DFT results

the Ta vacancy on Al/Ta-terminated D022 Al3Ta(112) (ideal cut) was studied in RPBE (remark: the same calculation in r2SCAN missed its lab check on pure metals' adatoms; uses lower magnetic states in which it wasn't relaxed), where its barrier height for migration along the [11-1] direction equals 5.30 eV and its effective diffusion barrier along [11-1], formation energy plus migration barrier, stoichiometric crystal at 300 °C equals 5.52 eV.
diffusion of the Si self-interstitial in bulk NiSi2 was studied in RPBE (remark: the same calculation in r2SCAN missed its lab check; the defect's lowest form includes an antisite, and might come apart), where its activation barrier for migration equals 0.88 eV.
Within RPBE, a vanadium self-interstitial in vanadium disilicide (P6222, no. 180) (remark: the same calculation in r2SCAN missed its lab check on diffusion in compounds) is found to have a migration energy along the c axis of 1.14 eV and a Q∥c (formation plus migration), stoichiometric crystal at 300 °C of 6.47 eV.
Within RPBE, diffusion of the Si self-interstitial along the (211) twin boundary in C11b MoSi2 (remark: not checked against measurements) is found to have a migration activation energy Ea,m parallel to [1-20] of 0.87 eV, a migration activation energy Ea,m parallel to [21-5] of 0.87 eV, a minimum migration barrier over directions, relative to the bulk value of 0.48 eV and a migration barrier in the easiest direction minus the bulk's, plus the segregation energy of -3.29 eV.
diffusion of the O vacancy along the (001) twin boundary in monoclinic HfO2 (charge +2) was studied in r²SCAN (remark: not checked against measurements; no finite-size charge correction), where its migration activation energy Ea,m parallel to [100] equals 1.32 eV, its migration activation energy Ea,m parallel to [010] equals 1.22 eV and its minimum migration barrier over directions, relative to the bulk value equals 0.42 eV.
Ruthenium hopping between interstitial positions in Nb4N3 (I4/mmm, no. 139) was studied in PBEsol on r2SCAN geometries (remark: not checked against measurements), where its Em (3D) equals 3.57 eV and its highest saddle-point energy along the Ru diffusion path relative to bulk Ru equals 8.86 eV.
Within r²SCAN, carbon hopping between interstitial positions in β-silicon nitride (path: the lowest for long-range travel along one line, charge -2) (remark: not checked against measurements) is found to have a migration energy ΔEm of 1.65 eV, a volume of migration, defined as +∂Em/∂p of -1.8 Å³, a dE_m/dε for in-plane biaxial strain, (001) plane (ε > 0 in tension) of 57 meV/%, a minimum strain derivative of the migration barrier over orientations, uniaxial stress along [100] (tensile strain positive) of -171 meV/% and a largest (most positive) strain coefficient of the migration energy among orientations, under uniaxial tension along [100] of 154 meV/%.
Silicon hopping between interstitial positions in Ti2AlC (P63/mmc, no. 194) was studied in HSE06 on r2SCAN geometries (remark: not checked against measurements; a hybrid on so coarse a k-mesh is unreliable in a metal), where its Em in the (001) plane equals 0.25 eV.
Within RPBE, Pd migration by the vacancy mechanism in Cu (Fm-3m) (path: the lowest for long-range travel, on Cu's site, paired with a vacancy of Cu) is found to have a migration energy ΔEm of 0.85 eV.
W migration by the vacancy mechanism in TaSi2 (P6222) (on Ta's site, paired with a vacancy of Ta) was studied in r²SCAN (remark: not checked against measurements; a lower path may be missing; activation energies built on it missed their lab check), where its Em (3D) equals 6.07 eV and its energy of the highest solute–vacancy exchange transition state above the lowest-energy solute–vacancy pair equals 6.07 eV.
Within GGA-PBEsol, the sulfur–vacancy pair moving on the nitrogen sublattice in rock-salt zirconium nitride (path: the lowest for long-range travel) (remark: not checked against measurements) is found to have a migration energy ΔEm of 3.92 eV.
the surface vacancy V_Sc on L1_2-structured Al3Sc(211) with both Al and Sc in the top layer (ideal cut, lowest-energy termination) was studied in r²SCAN (remark: this method missed its lab check on pure metals' adatoms), where its barrier height for migration along the [01-1] direction equals 2.21 eV, its effective diffusion barrier along [01-1], formation energy plus migration barrier, stoichiometric crystal at 300 °C equals 2.85 eV and its diffusion barrier along [01-1] measured from the lowest-energy metastable state on the pathway equals 1.50 eV.
the Ru vacancy on hcp Ru(11-21) (in a larger cell of 140 sites, ideal cut) was studied in GGA-PBEsol (remark: the same calculation in r2SCAN missed its lab check on pure metals' adatoms; this ideal face wouldn't be stable in equilibrium), where its barrier height for migration along the [1-10] direction equals 1.36 eV and its Em⊥, migration barrier perpendicular to the [1-10] direction equals 1.36 eV.
Zinc hopping between interstitial positions in magnesium oxide (path: the lowest for long-range travel, charge +2) was studied in HSE (remark: not checked against measurements), where its migration energy ΔEm equals 0.86 eV, its volume of migration, defined as +∂Em/∂p equals 0.6 Å³, its strain derivative of the migration barrier for biaxial strain in the (001) plane (tensile positive), minimum over orientations equals -275 meV/%, its dE_m/dε for in-plane biaxial strain, (001) plane (ε > 0 in tension, max. over orientations) equals 124 meV/%, its minimum strain derivative of the migration barrier over orientations, uniaxial stress along [110] (tensile strain positive) equals -156 meV/% and its largest (most positive) strain coefficient of the migration energy among orientations, under uniaxial tension along [110] equals 59 meV/%.
Within RPBE on r2SCAN geometries, aluminum hopping between interstitial positions in Ti2CN (I41/amd, no. 141) (an ordered alloy) (remark: not checked against measurements) is found to have an energy barrier for migration parallel to [100] of 1.25 eV, an Em (3D) of 2.08 eV and a highest saddle-point energy along the Al diffusion path relative to bulk Al of 8.34 eV.
Within GGA-PBEsol, an adatom of silicon on the Si-terminated (021) facet of TiSi2 (C49) (top atoms shifted to the lowest form found in the cut's own cell) (remark: the same calculation in r2SCAN missed its lab check on pure metals' adatoms; uses lower magnetic states in which it wasn't relaxed) is found to have a barrier height for migration along the [100] direction of 0.49 eV, an effective diffusion barrier along [100], formation energy plus migration barrier, stoichiometric crystal at 300 °C of 0.82 eV and a diffusion barrier along [100] measured from the lowest-energy metastable state on the pathway of 0.49 eV.